Relaxed structures from a DFT study of an ordered monolayer of the carboxylic acid C9H18O2 (R-COOH → RCOO* + H*, R = octyl, H* on a surface anion) on bare AlN(10-10)

They can include metastable forms, forms that only their symmetry keeps from distorting, and reference structures, such as a clean host or a free molecule. Many lattices were held, and may come from another functional. Learned potentials proposed many of the starting structures, and made any amorphous part.

A slab (24 Al, 18 C, 36 H, 24 N and 4 O atoms), relaxed in rev-vdW-DF2 with the first 24 atoms held:
106
Lattice="-7.8182 1.4622 0 -0.3952 -5.8486 0 0 0 42" pbc="T T F"
N -2.651 -4.917 1
N -7.731 -1.993 1
N -4.993 -0.531 1
Al -6.907 -3.536 1.201
Al -4.17 -2.074 1.201
Al -1.432 -0.612 1.201
Al -1.557 -3.671 1.763
N -5.19 -3.458 1.84
N -2.452 -1.996 1.84
Al -6.638 -0.746 1.763
Al -3.9 0.716 1.763
N -7.532 0.928 1.84
N -1.293 -4.165 3.64
N -6.374 -1.241 3.64
N -3.636 0.221 3.64
Al -0.405 -5.829 3.68
Al -5.485 -2.905 3.68
Al -2.747 -1.443 3.68
Al -2.936 -4.384 4.512
N -6.57 -4.168 4.535
Al -0.198 -2.921 4.512
N -3.832 -2.706 4.535
N -1.094 -1.244 4.535
Al -5.279 0.003 4.512
N -2.668 -4.895 6.344
Al -6.846 -3.647 6.349
Al -4.111 -2.182 6.342
N -7.748 -1.972 6.329
Al -1.378 -0.721 6.344
N -5 -0.503 6.327
Al -4.315 -5.108 7.249
Al -1.565 -3.655 7.244
N -5.188 -3.428 7.235
Al -6.652 -0.715 7.213
N -7.561 0.956 7.232
N -2.467 -1.975 7.258
Al -2.754 -1.443 9.045
N -6.36 -1.241 8.993
Al -8.168 -4.36 9.06
N -1.291 -4.165 9.074
Al -5.521 -2.937 9.05
N -3.646 0.212 9.088
Al -2.935 -4.386 9.945
N -6.573 -4.15 9.89
N -3.824 -2.728 9.918
Al -7.959 -1.474 9.907
N -1.075 -1.287 9.89
Al -5.366 0.084 9.896
H -4.005 -2.466 10.9
H -1.218 -0.935 10.85
O -2.566 -4.974 11.59
O -5.373 -0.652 11.619
O -7.45 -1.565 11.683
C -6.325 -1.272 12.223
C -3.108 -4.902 12.801
H -2.793 -1.15 13.086
O -3.795 -3.953 13.185
H -7.084 -3.568 13.542
C -6.083 -1.664 13.647
H -1.293 -0.408 13.625
C -2.392 -0.276 13.638
H -5.046 -2.035 13.696
C -7.039 -2.702 14.228
H -6.099 -0.726 14.24
H -8.065 -2.292 14.291
H -3.177 -2.418 15.144
C -2.924 -0.269 15.065
H -4 -0.018 15.052
H -5.533 -3.577 15.492
H -2.829 -5.312 15.641
C -6.549 -3.153 15.605
H -7.222 0.812 15.61
H -1.627 -1.853 15.774
C -2.711 -1.62 15.752
C -7.453 -4.175 16.289
H -6.442 -2.268 16.265
H -0.635 -5.195 16.467
H -3.64 -3.799 17.234
C -3.262 -1.673 17.176
H -4.337 -1.403 17.162
H -5.485 0.716 17.421
C -6.477 1.171 17.611
H -7.549 -0.708 17.673
H -2.03 -3.337 17.803
C -3.098 -3.043 17.833
H -2.763 -0.903 17.795
H -6.682 -3.812 18.276
C -7.363 0.161 18.337
H -0.539 -0.85 18.53
C -3.592 -3.097 19.278
H -4.66 -2.806 19.313
H -3.622 0.638 19.341
H -5.756 -0.744 19.461
H -7.789 -2.255 19.699
C -6.763 -0.33 19.655
H -2.374 -4.793 19.841
C -3.431 -4.475 19.921
H -3.051 -2.341 19.881
H -6.611 0.534 20.328
C -7.625 -1.382 20.353
H -0.797 -2.435 20.612
H -7.156 -1.742 21.282
C -3.868 -4.509 21.384
H -4.923 -4.204 21.488
H -3.373 0.33 21.816
H -3.262 -3.82 21.995

A slab (24 Al, 18 C, 36 H, 24 N and 4 O atoms), relaxed in rev-vdW-DF2 with the first 24 atoms held:
106
Lattice="8.2133 4.3864 0 -2.3426 4.3864 0 0 0 42" pbc="T T F"
N 0.482 2.393 1
N 3.22 3.856 1
N 5.958 5.318 1
Al 1.306 0.851 1.201
Al 4.044 2.313 1.201
Al 6.782 3.775 1.201
Al -1.162 2.178 1.763
Al 1.576 3.64 1.763
N -2.057 3.853 1.84
Al 4.313 5.102 1.763
N 0.681 5.315 1.84
N 3.419 6.777 1.84
N -0.898 1.683 3.64
N 1.839 3.146 3.64
N 4.577 4.608 3.64
Al -0.01 0.019 3.68
Al 2.728 1.481 3.68
Al 5.466 2.944 3.68
Al 0.197 2.927 4.512
Al 2.935 4.389 4.512
N -0.699 4.605 4.535
Al 5.672 5.851 4.512
N 2.039 6.067 4.535
N 4.776 7.529 4.535
Al 4.101 2.206 6.338
N 0.459 2.41 6.328
Al 6.844 3.669 6.349
N 3.216 3.884 6.326
N 5.942 5.343 6.347
Al 1.361 0.735 6.351
Al 1.557 3.662 7.205
Al 4.299 5.122 7.241
N 0.682 5.345 7.219
Al -1.175 2.206 7.262
N 3.404 6.801 7.253
N 6.129 8.264 7.252
Al 2.681 1.435 9.037
Al 5.471 2.946 9.034
N 1.844 3.131 8.982
Al 0.056 0.044 9.089
N -0.898 1.684 9.089
N 4.564 4.601 9.086
Al 0.189 3.011 9.9
Al 2.888 4.358 9.887
N -0.675 4.595 9.893
N 2.052 6.04 9.894
N 4.783 7.526 9.899
Al 5.673 5.867 9.951
H 1.937 6.327 10.877
H 4.602 7.799 10.88
O 0.792 2.669 11.644
O 2.849 3.618 11.586
O 5.941 5.357 11.661
C 1.961 2.833 12.109
C 5.06 5.465 12.648
O 4.013 6.123 12.554
H -1.088 4.65 13.059
H 1.037 6.041 13.134
C 2.38 2.087 13.343
H 5.562 3.619 13.514
C 1.403 1.029 13.843
C 5.438 4.661 13.867
H 0.415 1.497 14.011
H 2.569 2.848 14.124
H 6.457 4.965 14.174
H 3.426 4.673 14.64
H 0.549 4.299 14.953
C 4.458 4.717 15.033
C -0.431 4.786 15.139
H 6.628 7.336 15.058
H 4.661 2.609 15.447
H 4.529 5.687 15.556
C -1.384 3.772 15.772
H 2.113 1.203 15.875
C 4.702 3.563 16.007
H 5.852 8.645 15.962
H 5.737 3.623 16.4
H 2.686 3.465 16.792
H 0.138 2.71 16.885
C -0.833 3.209 17.083
H 6.217 5.771 17.122
C 3.725 3.5 17.178
H 1.546 5.751 17.473
H -0.605 4.053 17.764
H 3.791 4.429 17.774
C 6.449 6.617 17.796
H 5.481 7.116 18.005
C 3.97 2.288 18.078
H 2.673 6.696 18.445
H -0.231 1.165 18.878
H 1.973 2.176 18.897
C 7.033 6.075 19.101
H 5.842 4.252 19.216
C 3.017 2.199 19.268
H 0.894 4.453 19.533
H -0.913 2.536 19.76
C 6.088 5.127 19.839
H 3.1 3.12 19.878
H 5.14 5.631 20.093
C 0.924 5.366 20.155
H 1.952 5.418 20.562
H 6.533 4.757 20.776
H 1.234 0.754 20.913
C -0.08 5.241 21.3
H 2.284 1.747 21.947
H 0.128 4.362 21.931

A slab (24 Al, 18 C, 36 H, 24 N and 4 O atoms), relaxed in rev-vdW-DF2 with the first 24 atoms held:
106
Lattice="-7.8182 1.4622 0 -0.3952 -5.8486 0 0 0 42" pbc="T T F"
N -2.651 -4.917 1
N -7.731 -1.993 1
N -4.993 -0.531 1
Al -6.907 -3.536 1.201
Al -4.17 -2.074 1.201
Al -1.432 -0.612 1.201
Al -1.557 -3.671 1.763
N -5.19 -3.458 1.84
N -2.452 -1.996 1.84
Al -6.638 -0.746 1.763
Al -3.9 0.716 1.763
N -7.532 0.928 1.84
N -1.293 -4.165 3.64
N -6.374 -1.241 3.64
N -3.636 0.221 3.64
Al -0.405 -5.829 3.68
Al -5.485 -2.905 3.68
Al -2.747 -1.443 3.68
Al -2.936 -4.384 4.512
N -6.57 -4.168 4.535
Al -0.198 -2.921 4.512
N -3.832 -2.706 4.535
N -1.094 -1.244 4.535
Al -5.279 0.003 4.512
N -2.657 -4.882 6.345
Al -6.854 -3.644 6.334
N -7.751 -1.973 6.325
Al -1.377 -0.714 6.342
N -5.007 -0.512 6.337
Al -4.104 -2.189 6.352
Al -4.305 -5.111 7.237
N -5.216 -3.444 7.219
N -2.45 -1.959 7.246
Al -6.664 -0.733 7.23
N -7.548 0.956 7.238
Al -1.558 -3.634 7.263
Al -0.406 -5.821 9.018
Al -5.45 -2.893 9.023
N -6.427 -1.256 9.028
N -1.268 -4.155 9.099
Al -2.774 -1.482 9.072
N -3.622 0.216 9.06
Al -2.99 -4.287 9.891
N -6.544 -4.222 9.859
N -3.86 -2.698 9.873
N -1.063 -1.234 9.918
Al -5.282 -0.043 9.857
Al -0.217 -2.922 10.093
H -6.679 -3.928 10.836
H -1.312 -0.902 10.863
O -6.903 -2.032 11.6
O -5.248 -0.507 11.648
O -2.714 -4.831 11.666
O -1.418 -3.014 11.878
C -5.788 -1.606 12.045
C -2.078 -3.957 12.384
H -4.791 -3.363 12.589
C -5.083 -2.421 13.09
H -4.155 -1.885 13.333
H -7.408 -4.183 13.739
H -3.452 0.444 13.849
C -2.164 -4.062 13.889
H -2.643 -3.128 14.239
H -1.922 -0.344 14.207
H -1.131 -4.012 14.277
H -5.475 0.971 14.264
C -2.909 -5.281 14.417
C -5.915 -2.707 14.358
C -6.597 -4.074 14.485
H -6.677 -1.916 14.48
H -5.238 -2.603 15.224
H -0.429 -1.382 15.586
C -3.212 -5.18 15.912
C -7.138 -4.234 15.912
H -4.457 -0.72 15.855
H -3.837 -4.284 16.099
H -7.864 -3.424 16.114
H -6.66 -0.539 16.053
H -2.903 -1.462 16.251
C -7.384 0.27 16.253
C -3.533 -0.57 16.442
H -2.275 -5.019 16.48
H -6.301 -4.06 16.618
H -1.515 -2.806 17.414
C -7.827 0.178 17.716
H -5.453 -2.005 17.808
H -7.746 -1.975 17.855
C -3.892 -0.514 17.926
H -0.721 -0.466 17.943
C -0.646 -2.627 18.076
H -4.569 0.343 18.108
H -3.867 -2.655 18.24
C -4.551 -1.802 18.42
H -6.951 0.352 18.371
H -2.981 -0.311 18.523
C -1.084 -2.723 19.537
H -1.556 -3.695 19.757
H -6.492 -3.314 19.763
H -1.812 -1.934 19.786
C -4.946 -1.779 19.897
H -5.639 -0.935 20.075
H -4.891 -3.934 20.229
H -0.226 -2.607 20.218
C -5.588 -3.089 20.354
H -4.051 -1.57 20.511
H -5.883 -3.05 21.414

A slab (16 Al, 9 C, 18 H, 16 N and 2 O atoms), relaxed in rev-vdW-DF2 with the first 16 atoms held:
61
Lattice="-5.0804 2.9243 0 -0.3952 -5.8486 0 0 0 42" pbc="T T F"
N -4.994 -0.531 1
N -2.256 0.931 1
Al -4.17 -2.074 1.201
Al -1.432 -0.612 1.201
Al -1.557 -3.671 1.763
N -2.452 -1.996 1.84
Al -3.9 0.716 1.763
N -4.794 2.39 1.84
N -1.293 -4.165 3.64
N -3.636 0.221 3.64
Al -0.405 -5.829 3.68
Al -2.747 -1.443 3.68
Al -2.936 -4.384 4.512
Al -0.198 -2.921 4.512
N -3.832 -2.706 4.535
N -1.094 -1.244 4.535
Al -4.107 -2.186 6.35
Al -1.376 -0.719 6.345
N -5.01 -0.512 6.336
N -2.268 0.959 6.331
N -2.451 -1.975 7.235
Al -3.917 0.75 7.214
N -4.822 2.425 7.244
Al -1.572 -3.655 7.251
Al -2.781 -1.484 9.045
N -3.626 0.216 8.997
N -1.305 -4.172 9.112
Al -5.433 -2.89 9.073
Al -3.02 -4.315 9.902
N -3.829 -2.696 9.919
N -1.082 -1.271 9.88
Al -5.245 0.012 9.879
H -1.216 -0.968 10.855
O -4.722 -0.119 11.65
O -2.609 0.69 11.621
C -3.529 -0.056 12.113
H -4.46 -2.56 12.717
H -2.233 -1.426 13.064
C -3.194 -0.927 13.295
C -4.28 -1.95 13.622
H -5.229 -1.42 13.829
H -2.976 -0.264 14.155
H -4.892 1.395 14.307
H -3.005 -3.423 14.572
C -3.922 -2.845 14.806
C -4.661 2.045 15.175
H -0.502 -0.292 15.358
H -3.673 -2.221 15.687
H -0.644 -3.348 15.904
H -3.436 0.601 16.231
C -4.363 1.184 16.402
C -0.419 -2.694 16.769
H -1.343 -2.109 16.952
H -4.144 1.843 17.265
H -1.472 -5.195 17.482
H -4.268 -1.205 17.816
C -5.2 -0.636 17.994
C -1.256 -4.526 18.332
H -2.185 -3.979 18.564
H -4.996 0.019 18.861
H -1.011 -5.156 19.202

A slab (16 Al, 9 C, 18 H, 16 N and 2 O atoms), relaxed in rev-vdW-DF2 with the first 16 atoms held:
61
Lattice="5.4756 2.9243 0 -2.3426 4.3864 0 0 0 42" pbc="T T F"
N 0.482 2.393 1
N 3.22 3.856 1
Al 1.306 0.851 1.201
Al 4.044 2.313 1.201
Al -1.162 2.178 1.763
Al 1.576 3.64 1.763
N -2.057 3.853 1.84
N 0.681 5.315 1.84
N -0.898 1.683 3.64
N 1.839 3.146 3.64
Al -0.01 0.019 3.68
Al 2.728 1.481 3.68
Al 0.197 2.927 4.512
Al 2.935 4.389 4.512
N -0.699 4.605 4.535
N 2.039 6.067 4.535
Al 1.358 0.742 6.343
N 0.459 2.413 6.331
N 3.218 3.883 6.336
Al 4.109 2.2 6.351
Al 1.561 3.665 7.206
N 0.658 5.332 7.223
Al -1.175 2.204 7.259
N -2.063 3.887 7.256
Al 2.786 1.493 9.035
N 1.843 3.134 8.992
N -0.891 1.682 9.117
Al 5.417 2.897 9.084
Al 0.234 2.949 9.885
Al 2.86 4.447 9.889
N -0.686 4.585 9.905
N 2.03 6.049 9.897
H -0.847 4.875 10.88
O 0.833 2.619 11.633
O 2.786 3.77 11.639
C 1.996 2.904 12.126
H 2.13 6.266 12.7
H -0.239 5.483 13.225
C 2.439 2.144 13.348
C 3.943 2.228 13.605
H 4.23 3.286 13.741
H 1.861 2.531 14.21
H -1.382 2.612 14.241
H 1.745 4.742 14.688
C 2.026 5.804 14.827
C 3.523 5.901 15.119
H -1.676 4.043 15.242
H 1.463 6.15 15.717
H 0.541 1.908 15.856
H 3.671 4.06 16.252
C 3.939 5.128 16.371
C -0.049 2.32 16.698
H 0.229 3.39 16.771
H 3.347 5.492 17.235
H 0.112 5.684 17.485
H 0.077 0.538 17.917
C 0.355 1.607 17.989
C 1.847 1.733 18.296
H 2.143 2.791 18.397
H -0.234 2.019 18.829
H 2.119 1.217 19.229

A slab (16 Al, 9 C, 18 H, 16 N and 2 O atoms), relaxed in rev-vdW-DF2 with the first 16 atoms held:
61
Lattice="-5.0804 2.9243 0 -0.3952 -5.8486 0 0 0 42" pbc="T T F"
N -4.994 -0.531 1
N -2.256 0.931 1
Al -4.17 -2.074 1.201
Al -1.432 -0.612 1.201
Al -1.557 -3.671 1.763
N -2.452 -1.996 1.84
Al -3.9 0.716 1.763
N -4.794 2.39 1.84
N -1.293 -4.165 3.64
N -3.636 0.221 3.64
Al -0.405 -5.829 3.68
Al -2.747 -1.443 3.68
Al -2.936 -4.384 4.512
Al -0.198 -2.921 4.512
N -3.832 -2.706 4.535
N -1.094 -1.244 4.535
Al -4.113 -2.179 6.342
N -5.011 -0.504 6.332
N -2.262 0.953 6.335
Al -1.373 -0.728 6.35
N -2.471 -1.987 7.234
Al -3.917 0.75 7.215
N -4.806 2.433 7.243
Al -1.566 -3.652 7.252
Al -2.702 -1.443 9.042
N -3.638 0.209 8.999
N -1.281 -4.159 9.113
Al -0.045 -0.013 9.072
Al -0.219 -2.797 9.88
N -3.809 -2.748 9.892
N -1.113 -1.229 9.907
Al -2.555 1.417 9.906
H -3.994 -2.452 10.86
O -4.638 -0.314 11.594
O -2.71 0.873 11.69
C -3.507 -0.035 12.124
H -4.429 -2.507 12.943
H -2.148 -1.389 12.937
C -3.061 -0.869 13.296
C -4.117 -1.86 13.782
H -5.029 -1.307 14.077
H -2.716 -0.192 14.099
H -4.649 1.496 14.512
H -2.757 -3.315 14.634
C -3.658 -2.746 14.938
C -4.364 2.134 15.374
H -0.194 -0.21 15.624
H -3.352 -2.121 15.8
H -0.327 -3.254 16.135
H -3.087 0.658 16.318
C -3.991 1.251 16.564
C -5.117 0.309 16.992
H -0.937 -2.019 17.241
H -3.705 1.893 17.42
H -1.09 -5.111 17.756
H -3.853 -1.167 17.941
C -4.757 -0.578 18.185
C -0.811 -4.444 18.589
H -1.714 -3.877 18.872
H -4.481 0.063 19.042
H -0.531 -5.076 19.446

A slab (40 Al, 18 C, 36 H, 40 N and 4 O atoms), relaxed in rev-vdW-DF2 with the first 40 atoms held:
138
Lattice="-13.2937 -1.4621 0 -0.3952 -5.8486 0 0 0 42" pbc="T T F"
N -5.389 -6.379 1
N -13.207 -4.917 1
N -2.651 -4.917 1
N -10.469 -3.455 1
N -7.731 -1.993 1
Al -12.383 -6.46 1.201
Al -9.645 -4.998 1.201
Al -6.907 -3.536 1.201
Al -4.17 -2.074 1.201
Al -1.432 -0.612 1.201
N -10.665 -6.383 1.84
Al -4.295 -5.133 1.763
N -7.927 -4.92 1.84
Al -12.113 -3.671 1.763
Al -1.557 -3.671 1.763
N -5.19 -3.458 1.84
Al -9.376 -2.209 1.763
N -13.008 -1.996 1.84
N -2.452 -1.996 1.84
Al -6.638 -0.747 1.763
N -4.031 -5.627 3.64
N -11.849 -4.165 3.64
N -1.293 -4.165 3.64
N -9.112 -2.703 3.64
N -6.374 -1.241 3.64
Al -10.961 -5.829 3.68
Al -0.405 -5.829 3.68
Al -8.223 -4.367 3.68
Al -5.485 -2.905 3.68
Al -2.747 -1.443 3.68
N -12.045 -7.092 4.535
Al -5.674 -5.846 4.512
N -9.308 -5.63 4.535
Al -2.936 -4.384 4.512
N -6.57 -4.168 4.535
Al -10.754 -2.921 4.512
Al -0.198 -2.921 4.512
N -3.832 -2.706 4.535
Al -8.017 -1.459 4.512
N -1.094 -1.244 4.535
N -5.39 -6.356 6.335
N -13.224 -4.909 6.324
N -2.673 -4.894 6.333
Al -6.846 -3.64 6.344
N -7.739 -1.963 6.324
Al -1.38 -0.718 6.341
Al -12.319 -6.584 6.353
Al -9.583 -5.107 6.357
N -10.479 -3.424 6.351
Al -4.111 -2.19 6.351
Al -7.044 -6.559 7.216
N -10.684 -6.345 7.246
N -7.931 -4.878 7.239
Al -12.137 -3.67 7.219
Al -1.582 -3.642 7.213
N -5.207 -3.447 7.24
Al -9.375 -2.157 7.228
N -13.031 -1.996 7.23
N -2.464 -1.956 7.245
Al -4.305 -5.113 7.259
Al -13.659 -7.297 9.037
N -1.299 -4.189 8.997
N -6.367 -1.251 8.999
Al -10.931 -5.861 9.134
N -4.021 -5.625 9.126
Al -8.255 -4.399 9.066
N -11.869 -4.194 9.074
Al -5.433 -2.902 9.054
N -9.071 -2.688 9.077
Al -2.79 -1.48 9.074
Al -10.803 -2.821 9.693
N -12.052 -7.119 9.894
Al -5.697 -5.889 9.914
N -9.305 -5.606 9.915
Al -2.951 -4.273 9.902
N -6.548 -4.2 9.895
Al -0.233 -2.965 9.886
N -3.84 -2.701 9.917
Al -8.028 -1.331 9.884
N -1.079 -1.284 9.89
H -6.738 -3.904 10.863
H -1.265 -0.994 10.86
O -2.258 -4.721 11.623
O -7.424 -1.76 11.614
O -5.911 -6.373 11.711
O -0.352 -3.487 11.668
C -1.154 -4.359 12.167
C -6.392 -1.309 12.226
H -12.762 -2.318 12.36
H -5.487 -3.705 12.825
H -11.982 -6.957 12.856
C -12.487 -1.65 13.195
C -0.737 -5.035 13.443
H -11.357 -4.184 13.381
H -4.189 -2.64 13.358
C -5.202 -2.994 13.622
C -6.174 -1.796 13.627
H -1.607 -5.564 13.856
H -10.152 -3.042 14
H -7.146 -2.105 14.037
H -4.228 -5.466 14.106
H -0.407 -4.266 14.164
C -11.11 -3.541 14.248
H -5.762 -0.982 14.244
C -12.209 -2.491 14.438
H -10.088 -6.166 14.566
H -13.142 -3.006 14.737
H -3.134 -4.338 14.908
C -4.124 -4.821 15.001
C -5.193 -3.731 14.961
H -6.193 -4.175 15.137
H -8.887 -5.027 15.194
H -11.942 -1.829 15.287
H -2.764 -1.531 15.345
C -9.87 -5.49 15.416
C -10.942 -4.403 15.5
H -11.914 -4.882 15.735
H -5.027 -3.015 15.788
H -8.569 -2.296 15.885
H -1.669 -0.423 16.184
C -4.145 -5.685 16.262
C -2.66 -0.911 16.26
H -5.137 -6.167 16.366
H -10.719 -3.746 16.364
H -1.677 -3.522 16.548
H -7.331 -1.166 16.486
C -9.774 -6.296 16.714
C -8.34 -1.566 16.679
H -10.769 -6.725 16.943
H -4.026 -5.042 17.156
C -1.573 -2.884 17.443
H -0.573 -2.421 17.403
H -9.545 -5.605 17.547
C -2.67 -1.82 17.488
H -3.659 -2.307 17.575
H -8.303 -2.115 17.634
H -1.602 -3.542 18.326
H -2.553 -1.204 18.398

A slab (40 Al, 18 C, 36 H, 40 N and 4 O atoms), relaxed in rev-vdW-DF2 with the first 40 atoms held:
138
Lattice="-1.9475 10.235 0 -7.8182 1.4622 0 0 0 42" pbc="T T F"
N -2.256 0.931 1
N -7.336 3.856 1
N -4.598 5.318 1
N -1.861 6.78 1
N -6.941 9.704 1
Al -6.512 2.313 1.201
Al -3.774 3.775 1.201
Al -1.037 5.237 1.201
Al -6.117 8.161 1.201
Al -3.379 9.623 1.201
Al -1.162 2.178 1.763
N -4.794 2.39 1.84
N -2.057 3.852 1.84
Al -6.243 5.102 1.763
Al -3.505 6.564 1.763
N -7.137 6.777 1.84
N -4.399 8.239 1.84
Al -8.585 9.489 1.763
Al -5.847 10.951 1.763
N -9.48 11.163 1.84
N -0.898 1.683 3.64
N -5.979 4.608 3.64
N -3.241 6.07 3.64
N -8.321 8.994 3.64
N -5.583 10.456 3.64
Al -0.01 0.019 3.68
Al -5.09 2.944 3.68
Al -2.352 4.406 3.68
Al -7.433 7.33 3.68
Al -4.695 8.792 3.68
Al -2.541 1.465 4.512
N -6.175 1.681 4.535
N -3.437 3.143 4.535
Al -7.621 4.389 4.512
Al -4.884 5.851 4.512
N -8.517 6.067 4.535
Al -2.146 7.314 4.512
N -5.78 7.529 4.535
N -3.042 8.991 4.535
Al -7.226 10.238 4.512
N -2.261 0.956 6.323
Al -3.727 3.673 6.344
N -7.332 3.883 6.339
N -4.631 5.34 6.335
N -1.877 6.792 6.322
Al -3.319 9.515 6.34
N -6.949 9.732 6.348
Al -6.447 2.201 6.353
Al -8.789 6.58 6.354
Al -6.06 8.04 6.357
Al -3.897 0.758 7.217
Al -1.165 2.21 7.211
N -2.085 3.866 7.224
Al -3.532 6.588 7.209
N -4.404 8.276 7.231
Al -8.608 9.491 7.216
N -9.493 11.172 7.233
N -4.803 2.428 7.266
Al -6.261 5.137 7.281
N -7.156 6.808 7.252
Al -7.768 1.485 9.045
N -0.872 1.673 8.998
Al -2.307 4.421 9.031
N -3.262 6.057 8.994
Al -5.134 2.923 9.103
Al -7.415 7.277 9.14
Al -4.728 8.735 9.054
N -8.338 8.962 9.06
N -5.534 10.458 9.062
N -5.98 4.61 9.151
Al -7.263 10.309 9.686
Al -2.49 1.495 9.869
N -6.154 1.628 9.908
N -3.419 3.116 9.902
Al -7.707 4.467 9.921
Al -4.905 5.967 9.924
N -8.55 6.065 9.907
Al -2.178 7.274 9.871
N -5.781 7.549 9.924
N -3.021 8.967 9.876
H -3.56 3.426 10.874
H -3.205 9.212 10.859
O -1.948 1.151 11.615
O -4.189 5.519 11.635
O -7.787 3.721 11.664
O -2.337 6.826 11.656
C -0.795 1.42 12.143
C -3.092 5.919 12.163
H -8.494 11.436 12.39
H -8.534 6.195 12.646
C -0.415 0.652 13.382
C -6.766 1.667 13.368
H -6.113 2.556 13.418
C -2.641 5.288 13.45
H -3.121 4.297 13.524
H -6.769 9.874 13.539
H -3.045 10.026 13.467
C -1.116 5.184 13.572
H -8.495 7.658 13.624
H -6.762 4.942 13.907
H -0.613 1.299 14.259
H -3.065 5.889 14.278
H -4.309 1.075 14.438
H -9.074 10.068 14.456
C -6.944 10.441 14.476
C -8.391 10.938 14.506
H -1.29 3.421 14.808
C -7.034 5.479 14.835
C -8.524 5.825 14.794
H -6.434 6.409 14.832
H -4.914 8.535 14.758
H -4.978 3.631 15.146
H -8.59 11.427 15.481
H -0.99 4.899 15.722
H -7.255 8.679 15.696
C -5.13 9.099 15.688
C -6.587 9.563 15.676
H -4.467 9.987 15.668
H -3.016 7.283 16.024
H -7.322 3.735 16.084
C -5.209 4.173 16.084
C -6.667 4.629 16.055
H -4.545 5.059 16.094
H -3.199 2.224 16.356
H -6.795 10.122 16.609
H -5.414 7.336 16.907
C -3.302 7.831 16.939
C -4.775 8.238 16.902
H -6.895 5.194 16.98
H -2.647 8.715 17.006
H -5.556 2.408 17.279
C -3.423 2.794 17.275
C -4.873 3.278 17.278
H -2.721 3.642 17.316
H -3.079 7.18 17.8
H -5.026 8.794 17.824
H -3.211 2.139 18.134
H -5.08 3.828 18.214

A slab (40 Al, 18 C, 36 H, 40 N and 4 O atoms), relaxed in rev-vdW-DF2 with the first 40 atoms held:
138
Lattice="-13.2937 -1.4621 0 -0.3952 -5.8486 0 0 0 42" pbc="T T F"
N -5.389 -6.379 1
N -13.207 -4.917 1
N -2.651 -4.917 1
N -10.469 -3.455 1
N -7.731 -1.993 1
Al -12.383 -6.46 1.201
Al -9.645 -4.998 1.201
Al -6.907 -3.536 1.201
Al -4.17 -2.074 1.201
Al -1.432 -0.612 1.201
N -10.665 -6.383 1.84
Al -4.295 -5.133 1.763
N -7.927 -4.92 1.84
Al -12.113 -3.671 1.763
Al -1.557 -3.671 1.763
N -5.19 -3.458 1.84
Al -9.376 -2.209 1.763
N -13.008 -1.996 1.84
N -2.452 -1.996 1.84
Al -6.638 -0.747 1.763
N -4.031 -5.627 3.64
N -11.849 -4.165 3.64
N -1.293 -4.165 3.64
N -9.112 -2.703 3.64
N -6.374 -1.241 3.64
Al -10.961 -5.829 3.68
Al -0.405 -5.829 3.68
Al -8.223 -4.367 3.68
Al -5.485 -2.905 3.68
Al -2.747 -1.443 3.68
N -12.045 -7.092 4.535
Al -5.674 -5.846 4.512
N -9.308 -5.63 4.535
Al -2.936 -4.384 4.512
N -6.57 -4.168 4.535
Al -10.754 -2.921 4.512
Al -0.198 -2.921 4.512
N -3.832 -2.706 4.535
Al -8.017 -1.459 4.512
N -1.094 -1.244 4.535
N -5.396 -6.35 6.331
Al -9.588 -5.102 6.345
N -13.219 -4.9 6.326
N -2.672 -4.898 6.335
N -10.486 -3.427 6.35
Al -4.111 -2.184 6.345
N -7.735 -1.976 6.328
Al -12.325 -6.577 6.352
Al -6.835 -3.655 6.351
Al -1.376 -0.722 6.354
Al -7.037 -6.566 7.213
N -10.664 -6.349 7.247
N -7.951 -4.896 7.241
Al -12.157 -3.645 7.225
Al -1.578 -3.643 7.223
N -5.188 -3.438 7.244
Al -9.375 -2.174 7.212
N -13.02 -1.971 7.228
N -2.484 -1.967 7.241
Al -4.303 -5.119 7.263
N -1.288 -4.17 8.999
N -6.355 -1.245 8.999
Al -11.001 -5.861 9.069
N -4.041 -5.641 9.126
Al -8.157 -4.369 9.065
N -11.863 -4.192 9.083
Al -5.504 -2.949 9.059
N -9.089 -2.712 9.073
Al -2.691 -1.442 9.077
Al -0.013 -0.007 9.092
Al -10.835 -2.79 9.654
N -12.045 -7.096 9.892
Al -5.754 -5.773 9.904
N -9.295 -5.657 9.896
Al -2.878 -4.403 9.919
N -6.57 -4.155 9.917
Al -0.288 -2.861 9.904
N -3.811 -2.751 9.909
Al -7.964 -1.457 9.881
N -1.089 -1.243 9.892
H -9.427 -5.394 10.884
H -3.951 -2.44 10.881
O -0.292 -3.57 11.646
O -2.324 -4.578 11.685
O -7.506 -1.583 11.664
O -5.422 -0.675 11.656
C -1.158 -4.343 12.179
C -6.38 -1.311 12.22
H -13.04 -2.415 12.327
H -5.57 -3.745 12.736
H -11.718 -1.318 12.735
C -12.637 -1.78 13.135
H -11.592 -4.36 13.315
H -4.223 -2.76 13.343
C -0.772 -5.062 13.441
C -5.258 -3.081 13.565
C -6.175 -1.842 13.605
H -10.325 -3.234 13.85
H -1.673 -5.511 13.879
H -4.276 -5.567 14.043
H -7.158 -2.116 14.014
H -0.343 -4.336 14.155
C -11.281 -3.706 14.154
H -5.724 -1.063 14.24
C -12.344 -2.624 14.372
H -10.298 -6.341 14.47
H -13.281 -3.11 14.709
C -4.213 -4.93 14.947
H -3.228 -4.432 14.89
C -5.295 -3.854 14.885
H -9.042 -5.227 15.037
H -6.296 -4.311 15.011
H -12.025 -1.968 15.207
C -10.028 -5.66 15.302
H -2.852 -1.643 15.299
C -11.069 -4.545 15.415
H -12.037 -4.995 15.711
H -5.169 -3.155 15.734
H -8.705 -2.452 15.758
C -4.259 -5.803 16.202
C -2.771 -1.025 16.217
H -1.78 -0.533 16.162
H -5.252 -6.288 16.285
H -10.786 -3.875 16.251
H -7.466 -1.329 16.371
H -1.758 -3.624 16.535
C -9.907 -6.457 16.604
C -8.476 -1.729 16.559
H -10.898 -6.881 16.854
H -4.16 -5.164 17.101
H -9.661 -5.761 17.427
C -1.692 -2.986 17.433
H -0.697 -2.509 17.425
C -2.804 -1.936 17.444
H -3.789 -2.436 17.502
H -8.441 -2.286 17.509
H -1.742 -3.644 18.315
H -2.722 -1.318 18.357
